DFT results

Task: estimate the HSE06 hybrid DFT result for a rhodium-on-boron substitution in cubic boron arsenide [#216] (remark: a charge may not be stable).
Answer: upper limit of the stable charge-state range 2 e

Task: estimate the HSE06 hybrid DFT result for argon in an interstitial position in rhombohedral yttrium oxyfluoride (remark: a lower state may be missing; the carriers may be the host's own; a charge may not be stable; a further charge may be stable; this method missed its lab check).
Answer: upper limit of the stable charge-state range 1 e and lowest stable charge state q -2 e

Task: estimate the HSE06 hybrid DFT result for a sulfur-on-fluorine substitution in alpha-aluminum trifluoride (remark: the carriers may be the host's own; a charge may not be stable; a further charge may be stable; not checked against measurements).
Answer: upper limit of the stable charge-state range 5 e

Task: estimate the HSE06 hybrid DFT result for Pb on Dy's site in Dy2O3 [Ia-3] (on the 8a site with 6 O neighbours at a mean 2.28 Å) (remark: this method missed its lab check).
Answer: upper limit of the stable charge-state range 1 e and lowest stable charge state q -1 e

Task: estimate the HSE06 hybrid DFT result for Re on Li's site in ferroelectric LiNbO3 [R3c] (remark: a further charge may be stable).
Answer: upper limit of the stable charge-state range 6 e and lowest stable charge state q 0.00 e

Q: What does DD-RSH-CAM give for a bismuth-on-zinc substitution in MgZn3Se4 [#215] (alloy with ordered site occupancies) (remark: a lower state may be missing; a further charge may be stable)?
A: The upper limit of the stable charge-state range is 2 e and the lowest stable charge state q is -1 e.

Task: estimate the r2SCAN with HSE06 band edges result for interstitial Fe in ceria (CeO2) [Fm-3m] (remark: a lower state may be missing; a charge may not be stable; a further charge may be stable).
Answer: upper limit of the stable charge-state range 6 e

Task: estimate the DD-RSH-CAM result for a rhenium-on-bismuth substitution in alpha-bismuth triselenide (remark: a further charge may be stable; this method missed its lab check).
Answer: upper limit of the stable charge-state range 1 e and lowest stable charge state q 0.00 e

Q: What does HSE06 hybrid DFT give for a zirconium-on-cadmium substitution in Mg3CdTe4 [#215] (alloy with ordered site occupancies) (remark: a further charge may be stable)?
A: The upper limit of the stable charge-state range is 2 e and the lowest stable charge state q is 0.00 e.

Task: estimate the DD-RSH-CAM result for a manganese-on-germanium substitution in rutile germanium oxide [#136] (remark: this method missed its lab check).
Answer: upper limit of the stable charge-state range 1 e and lowest stable charge state q -1 e

Task: estimate the DD-RSH-CAM result for a manganese-on-indium substitution in InAl3P4 [#215] (alloy with ordered site occupancies) (remark: this method missed its lab check).
Answer: upper limit of the stable charge-state range 1 e and lowest stable charge state q -1 e

Task: estimate the HSE06 hybrid DFT result for S on Sb's site in Al2SbAs [P-4m2] (an ordered alloy) (remark: this method missed its lab check).
Answer: upper limit of the stable charge-state range 1 e and lowest stable charge state q 0.00 e